- Ti₂NbN₂ (R3m, #160): PET-OMAD-S (machine-learned potential) formation enthalpy -1.5 eV per atom
- LaYO3 (P3m1): DFT-r2SCAN C33 153.7 GPa, C44 72.04 GPa, Poisson's ratio (Hill) 0.370, polycrystalline longitudinal sound velocity 5.473 km/s, polycrystalline transverse sound velocity 2.486 km/s, elastic Debye temperature θD 338.5 K
- Pb₂RuNbO₆ (P4/mbm, #127): DFT-PBEsol (remark: doubtful: it includes the strain energy of another functional's geometry) formation enthalpy -1.7 eV per atom
- ZrSnSe₄ (I4̄, #82), +1.5% biaxial strain in the (110) plane: DFT-PBEsol calculated band gap 0.8 eV